DFT results

formula & space group & system & functional & remark & surface energy [J/m2] & experiment \\
\hline
(101) β-BaZn$_2$As$_2$ surface & I4/mmm & slab thickness = 3.9 Å & PBEsol & - & 0.6 & - \\
(110) LaNO$_4$ surface & I4$_1$/amd & slab thickness = 10.0 Å & MACE-MPA-0 (machine-learned potential) & - & 0.6 & - \\
(110) CoFe surface & Pm$\bar{3}$m & slab thickness = 7.7 Å & EAM (force field) & - & 1.8 & - \\
(11$\bar{2}$0) PbGe$_3$ surface & P3m1 & slab thickness = 6.3 Å & r2SCAN & doubtful: it includes the strain energy of another functional's geometry & 0.7 & - \\
(111) fluorite-type CoSi$_2$ surface & Fm$\bar{3}$m & slab thickness = 18.3 Å & PBE & doubtful: it includes the strain energy of another functional's geometry & 1.6 & - \\
(0001) hexagonal Na$_3$Sb surface & P6$_3$/mmc & slab thickness = 4.8 Å & PBE+D3 & doubtful: it includes the strain energy of another functional's geometry & 0.5 & - \\
(001) pyrite IrTe$_2$ surface & - & slab thickness = 6.5 Å & PET-OMat-S (machine-learned potential) & - & 0.4 & - \\
stishovite (SiO2) & P42/mnm & (100) surface, 10.6 Å film & PET-OMat-S (machine-learned potential) & - & 1.0 & SiO2 (amorphous): mean surface energy 0.259 J/m² (296 K, heat of solution) \\
(11$\bar{2}$0) ordered Cd$_{0.5}$Hg$_{0.5}$S$_{0.5}$Se$_{0.5}$ surface & P3m1 & slab thickness = 8.6 Å & PBEsol & doubtful: it includes the strain energy of another functional's geometry & 0.2 & - \\
(100) Li$_2$MgZrO$_4$ surface & I$\bar{4}$m2 & slab thickness = 6.3 Å & MACE-MPA-0 (machine-learned potential) & - & 0.8 & - \\
Mg3SSeTe & P3m1 & (11-20) surface, 4.3 Å film & PBE & - & 0.3 & - \\
(001) CsI$_3$ surface & Pnma & slab thickness = 10.1 Å & PET-OMAD-S (machine-learned potential) & - & 0.1 & - \\